ωB97M-V//ωB97X-D3(BJ) gives gaseous CrF4 (name: chromium tetrafluoride) a Cr 3d share of the extra electron's orbital in the relaxed anion of 66 %, a F 2p share of the extra electron's orbital in the relaxed anion of 28 %, a share of the extra electron's orbital in the relaxed anion that lies outside the free atoms' occupied shells of 5 % and a root-mean-square radius of the extra electron's orbital in the relaxed anion of 1.2 Å.

ωB97M-V//ωB97X-D3(BJ) predicts that gaseous CrO2(NH2)2 (name: diamidodioxochromium) has a Cr 3d share of the extra electron's orbital in the relaxed anion of 63 %, a O 2p share of the extra electron's orbital in the relaxed anion of 18 %, a N 2p share of the extra electron's orbital in the relaxed anion of 12 %, a share of the extra electron's orbital in the relaxed anion that lies outside the free atoms' occupied shells of 5 % and a root-mean-square radius of the extra electron's orbital in the relaxed anion of 1.3 Å.

ωB97M-V//ωB97X-D3(BJ) predicts that gaseous CrO2H(OiPr) (name: hydrido(isopropoxo)dioxochromium) has a Cr 3d share of the extra electron's orbital in the relaxed anion of 65 %, a O 2p share of the extra electron's orbital in the relaxed anion of 27 %, a share of the extra electron's orbital in the relaxed anion that lies outside the free atoms' occupied shells of 6 % and a root-mean-square radius of the extra electron's orbital in the relaxed anion of 1.2 Å.

ωB97M-V//ωB97X-D3(BJ) predicts that gaseous CrF5 (name: chromium pentafluoride) has a Cr 3d share of the extra electron's orbital in the relaxed anion of 60 %, a F 2p share of the extra electron's orbital in the relaxed anion of 32 %, a share of the extra electron's orbital in the relaxed anion that lies outside the free atoms' occupied shells of 7 % and a root-mean-square radius of the extra electron's orbital in the relaxed anion of 1.2 Å.